Within LAK + Boltzmann transport with a constant relaxation time, Nb₅Sb₄ in I4/m (crystal structure from r2SCAN) (remark: the same calculation in r2SCAN missed its lab check on Hall coefficients for a constant mean free path) is found to have a low-field Hall coefficient R0 for H ∥ a at T = 295 K of -1.22 ×10⁻¹⁰ m³/C, an initial slope dρ_H/dB of the ordinary Hall resistivity at 295 K for B ∥ c (negative if electron-like) of -15.5 ×10⁻¹⁰ m³/C and a low-field ordinary Hall constant at 295 K, averaged over field directions (positive if hole-like) of -5.98 ×10⁻¹⁰ m³/C.
the product complex for MoOF₄ + Si(CH₃)(OSiH₃)₃ → MoO(CH₃)F₃ + SiF(OSiH₃)₃ in the gas phase (singlet; second reactant: a molecular model of a methyl; surface modeled: a low-k organosilicate) was studied in ωB97X-D3(BJ), where its S − ΣS(free reactants) at 298 K, 1 bar equals -162.7 J/(mol K) and its Hirshfeld partial charge summed over the first reactant's atoms equals -0.05 e.
Within r2SCAN + Boltzmann transport with a constant relaxation time, CaPt₅ in P6/mmm (crystal structure from r2SCAN) (remark: this method missed its lab check on Hall coefficients for a constant mean free path; the mean Hall coefficient's sign depends on the scattering that is assumed) is found to have a low-field Hall coefficient R0 for H ∥ a at T = 295 K of 0.775 ×10⁻¹⁰ m³/C, an initial slope dρ_H/dB of the ordinary Hall resistivity at 295 K for B ∥ c (negative if electron-like) of 1.99 ×10⁻¹⁰ m³/C and a low-field ordinary Hall constant at 295 K, averaged over field directions (positive if hole-like) of 1.18 ×10⁻¹⁰ m³/C.
Within r2SCAN+rVV10, polar orthorhombic (Pca21) HfO2 with Sc on 12.5% of the cation sites and F on 6.25% of the anion sites (stress-free, one quasi-random Hf28Sc4O60F4 cell) is found to have a crystallographic density of 9.726 g/cm^3 and an effective phonon frequency of the polar modes of 314 cm^-1.
the reaction C₂F₅COF(g) + e⁻ → CF₃CFCFO⁺(g) + F⁻(g) + e⁻ (parent molecule: pentafluoropropionyl fluoride) was studied in PBE0-D3(BJ)//ωB97X-D3(BJ) (remark: not checked against measurements), where its thermochemical onset at 0 K equals 11.46 eV.
Within r2SCAN+rVV10, HCl on the fully Si–Cl terminated Si(111) surface (adsorbed without dissociation, 0.87/nm²) is found to have a surface deformation energy of 0.00 eV, an energy cost of distorting the adsorbate from its free geometry to its adsorbed geometry of 0.00 eV, an adsorbate-slab interaction energy, excluding deformation energies of -0.15 eV, a nonlocal correlation contribution to the adsorption energy (dispersion) of -0.08 eV, an adsorption ΔZPE of 0.02 eV and an ω_max of the adsorbate (harmonic) of 2920 cm^-1.
Within PBEsol + Boltzmann transport with a constant mean free path, OZr₃ in P6₃22 (crystal structure from r2SCAN) (remark: the same calculation in r2SCAN missed its lab check; so anisotropic that a polycrystal's value can lie far from the mean) is found to have an apparent carrier concentration from the magnitude of the mean Hall coefficient at 295 K of 1.86 ×10²² cm⁻³ and a Hall mobility at 295 K divided by the mean free path in nm of 1.77 cm² V⁻¹ s⁻¹.
Within DFT-PBEsol, (Zn, Ti)-codoped w-GaN with Zn on 8.33% and Ti on 8.33% of cation sites (fully relaxed, single Ga₄₀Zn₄Ti₄N₄₈ SQS, single domain) (remark: not checked against measurements) is found to have a second-order elastic constant C11 of 320 GPa, a second-order elastic constant C12 of 131 GPa, a second-order elastic constant C13 of 101 GPa, a second-order elastic constant C33 of 338 GPa and a second-order elastic constant C44 of 82 GPa.
Within HSE06-D3(BJ)//r2SCAN+rVV10 with a ωB97M-V cluster correction, the reaction Ge2H6(g) → GeH3* + GeH3* (dissociative adsorption; GeH3 goes to the Si atom and GeH3 to the Ge atom) at the two atoms of one dimer (bare Si and bare Ge) on otherwise H-covered Si0.5Ge0.5(001)-2×1, strained to the lattice of Si (−2.0%) (2.36 nm² cell) (remark: not checked against measurements; one random arrangement of the alloy; other bonds change too; the product isn't quite the equation's) is found to have a reaction energy relative to the separated reactants of -1.08 eV.
a substrate-free HfO₂ film 6 cation layers thick, cut parallel to the (101) plane of the tetragonal P42/nmc crystal (Miller indices referred to a 3.6 × 3.6 × 5.2 Å cell, clean surfaces, 2 Sc substituting for Hf and 1 O vacancy per 45 Å² cell, dopants in the central layers) was studied in PBEsol on r2SCAN+rVV10 geometries (remark: not checked against measurements; includes the doped film's leaving its phase), where its solution energy (taking up bixbyite Sc2O3 and giving off monoclinic HfO2) equals -0.204 eV per Sc and its magnitude of the doping-induced change in the vacuum-level step equals 0.20 eV.
Within BEEF-vdW on rescaled rev-vdW-DF2 geometries, one tin atom incorporated on the silicon sublattice of CoSi at 0.6 Å below the Co/Si-terminated (100) face (Sn moves off-site on relaxation) (remark: the same calculation in rev-vdW-DF2 missed its lab check on pure metals; the clean slab may be magnetic) is found to have an energy change on replacing one silicon atom with tin (source: solid α-tin, sink: solid silicon) of 0.96 eV.
Within transition-state theory on RPBE with r2SCAN+rVV10's prefactor, a homoepitaxial Mo adatom at a close-packed step of Mo(110), Si solute atoms sitting in every other site of the step edge (remark: the same calculation in r2SCAN+rVV10 missed its lab check on barriers; the adatom is metastable, as it's lower once it enters or rearranges the surface; the added element's arrangement is assumed) is found to have a single-path rate of adatom descent at the step via the hopping mechanism at 25 °C of 2.7e-14 s⁻¹, a single-path rate of adatom descent at the step via the hopping mechanism at 100 °C of 4.9e-09 s⁻¹, a single-path rate of adatom descent at the step via the hopping mechanism at 250 °C of 0.0049 s⁻¹ and a single-path rate of adatom descent at the step via the hopping mechanism at 400 °C of 10 s⁻¹.
Within r2SCAN+rVV10//rev-vdW-DF2, C₂H₅(ads) → C₂H₄(ads) + H(ads) on NiSi(111) with mixed Ni/Si termination (remark: the same calculation in rev-vdW-DF2 missed its lab check) is found to have an intrinsic activation energy of the surface step, from the adsorbed reactant of 1.53 eV.
Within r2SCAN+rVV10, an α-quartz SiO₂(0001) slab with 1.4 HF adsorbed per nm² of its initially bare, Si–O–Si-bridged face (1.44 nm^2 surface supercell) (remark: a rebuilt layer, which a real surface needn't reach; from a provisional projection) is found to have a mean ICOHP in the starting surface of the silicon–oxygen back bonds that remain intact, surface Si subsequently bonded to 1 added F of -9.12 eV and an average Si-O back-bond ICOHP after surface modification (unbroken bonds, surface Si with 1 added F) of -9.07 eV.
Within r2SCAN-D4//ωB97X-D3(BJ), the gas-phase dissociative ionization e⁻ + BMe2(OH2) → BMe(OH2)⁺ + CH3 + 2 e⁻ (remark: not checked against measurements) is found to have a thermochemical onset at 0 K of 9.46 eV.
Within r2SCAN+rVV10, a substrate-free Hf₀.₅Zr₀.₅O₂ film 8 cation layers thick, cut parallel to the (100) plane of the tetragonal P42/nmc crystal (indices for lattice parameters 3.6, 3.6 and 5.2 Å, cation planes alternately Hf and Zr, 1×2 slab, pristine surfaces) (remark: this method missed its lab check; the film left that phase as it relaxed, and what it became depends on the search) is found to have a (d_1,2 − d_bulk)/d_bulk for cation planes numbered from the surface (mean over both sides of the slab) of -34.9 %, a (d_2,3 − d_bulk)/d_bulk for cation planes numbered from the surface (mean over both sides of the slab) of 38.0 %, a (d_3,4 − d_bulk)/d_bulk for cation planes numbered from the surface (mean over both sides of the slab) of -26.3 % and a (d_4,5 − d_bulk)/d_bulk for cation planes numbered from the surface (mean over both sides of the slab) of 31.8 %.
Within RPBE, the (112̄0) twin grain boundary in WC-structure MoP (remark: not checked against measurements) is found to have a grain-boundary energy, γGB of 0.830 J m⁻².
the reaction Al(N(CH3)2)(EtCp)* → Al(N(CH3)2)* + (EtCp)* on Al/Ir-terminated IrAl(110) was studied in RPBE//rev-vdW-DF2 (remark: this method puts whole depositions too far uphill), where its reaction energy with each species adsorbed separately equals -0.31 eV.
Si–Si bond cleavage by aqueous HF₂⁻ at the (111)-like Si(OH)-Si corner site of the H-terminated Si10 cage cluster (3 additional explicit water molecules, 1 M etchant, associative mechanism) was studied in ωB97M-V/SMD//B3LYP-D4 (remark: this method missed its lab check; no saddle was found, so a constrained structure stands in for it), where its electronic energy of the second transition state relative to the separated reactants (Si-Si breaks and H transfer) equals 2.5 kJ/mol.
CH₃C(C)CC(CH)CH₂* + O* -> CH₂C(C)CC(CH)CH₂* + OH* on Ru (101̄5) was studied in harmonic transition-state theory on optB88-vdW//rev-vdW-DF2 (remark: the same calculation in rev-vdW-DF2 missed its lab check on barriers), where its base-10 logarithm of the per-site forward rate constant in s⁻¹ at 200 °C and unit coverages equals 0.5, its base-10 logarithm of the per-site forward rate constant in s⁻¹ at 300 °C and unit coverages equals 2.5, its base-10 logarithm of the per-site forward rate constant in s⁻¹ at 400 °C and unit coverages equals 3.9 and its log₁₀(k_−1/s⁻¹), reverse step, per site with θ = 1 for each reacting adsorbate, T = 300 °C equals 2.7.
column-ordered wurtzite AlN with dopants occupying complete c-axis columns (Mg on 25% and Zr on 25% of all cation sites) (Al₂₄Mg₁₂Zr₁₂N₄₈ supercell, cell shape and volume relaxed to zero stress) was studied in r2SCAN+rVV10, where its cell volume divided by the number of cation sites equals 23.94 Å³, its c/a lattice parameter ratio equals 1.497 and its average internal parameter u equals 0.4058.
single Pd atom on freestanding h-BN monolayer with a 21.8° tilt grain boundary of pentagon-heptagon (5-7) pairs containing B-B bonds (adatom arriving from the upper side, at its relaxed position, 96-atom periodic layer) was studied in HSE06+rVV10 on r2SCAN+rVV10 geometries (remark: the cell has a second, opposite boundary), where its energy of the highest occupied state referenced to the atom-side vacuum level equals -5.17 eV and its LUMO level, with the atom-side vacuum level as zero equals -2.34 eV.
Within r2SCAN+rVV10, Hf₀.₅Zr₀.₅O₂:(Ta,N) in the polar Pca2₁ phase, 3.12% cation-site Ta and 1.56% anion-site N (zero stress, one Zr₁₆Hf₁₅TaO₆₃N special quasirandom structure (SQS)) is found to have a mean Born dynamical charge of Ta of 6.12 e, a mean Born dynamical charge of Hf of 5.26 e, a mean Born dynamical charge of Zr of 5.34 e, a mean Born dynamical charge of O of -2.65 e and a mean Born dynamical charge of N of -3.27 e.
Within transition-state theory on r2SCAN+rVV10, MoO2Cl2 adsorbed on a full inhibitor layer of pivalic acid (bound by tBuCOOH → C5H9O2* + ½ H2; 3.9 per nm²) on bare TiN(100) surface (1.78 nm² supercell, gas pressure 10 Pa) (remark: not checked against measurements; the adsorbed precursor is ionized, so this holds only at about one per cell; the reference layer relaxed to a lower form; with estimated vibrations) is found to have a log10 of the equilibrium fractional coverage of the molecular (non-dissociated) precursor state at 400 °C, ignoring its reactions of -8.4.
Within HSE06 on r2SCAN geometries, an O atom (bonded to 3 Ga at 1.85 to 2.01 Å) (the higher in coupling of 2 such) in Ga₂O₃ with an amorphous structure (defect-free quenched configuration #4) (remark: such values missed their lab check; a learned potential made the glass) is found to have an oxygen-17 quadrupolar coupling C_Q of 4.48 MHz.
Within r2SCAN-D4//ωB97X-D3(BJ), the gas-phase dissociative ionization e⁻ + GaCl2(OiPr) → GaCl(OiPr)⁺ + Cl + 2 e⁻ (remark: not checked against measurements) is found to have a thermochemical onset at 0 K of 11.66 eV.
Within HSE06-D3(BJ)//r2SCAN+rVV10, the reaction O-H* + Hf(NMe2)4 → O-Hf(NMe2)3* + HNMe2 (Hf(NMe2)4 = tetrakis(dimethylamido)hafnium) at a full inhibitor layer of ethanol (bound by EtOH + OH* → C2H5O* + H2O; 5.9 per nm²), less one molecule per cell, on a-HfO₂ with a surface OH coverage of 6.7 per nm² (simulation cell cross-section 1.19 nm²) (remark: not checked against measurements; one patch of a glass that a learned potential made; the separated products may be too high) is found to have a reaction energy from the separated reactants to the separated products of -0.20 eV.
Within RPBE//rev-vdW-DF2, the reaction SiH3OC(CH3)(CHC(CH3)(O))* → acac* + SiH3* on Co(0001) (acac: acetylacetonate) (remark: not checked against measurements; a lower, chelated state may have been missed) is found to have a reaction energy with each species adsorbed separately of -0.91 eV.
Within CCSD(T)//ωB97X-D3(BJ), the gas-phase dissociative ionization e⁻ + NEtMe → CH3NCHCH3 + H⁺ + 2 e⁻ (parent molecule: ethylmethylaminyl radical) (remark: not checked against measurements) is found to have a thermochemical onset at 0 K of 14.82 eV.
the formation of SiHCH₃* and an adsorbed hydrogen atom from SiH₂CH₃* on silicon-terminated C49-type TiSi₂(021) (Miller indices for a < c < b) was studied in r2SCAN+rVV10//rev-vdW-DF2 (remark: the same calculation in rev-vdW-DF2 missed its lab check), where its intrinsic activation energy of the surface step, from the adsorbed reactant equals 0.41 eV.
Within ωB97M-V//ωB97X-D3(BJ), Os⁻ production from gas-phase OsBr by electron attachment with Br atom loss (remark: not checked against measurements; includes a large, rough spin-orbit shift) is found to have a thermochemical onset at 0 K of 2.14 eV.
The reaction Ge (adatom) + Sb (top layer) → Ge (top layer) + Sb (adatom) (an adatom's exchange into the top layer) on clean Si(001)-2×1, with its top layer of Sb (2.36 nm² cell) was studied in rev-vdW-DF2//r2SCAN+rVV10 (remark: not checked against measurements), where its activation energy equals 0.76 eV and its reverse barrier equals 0.46 eV.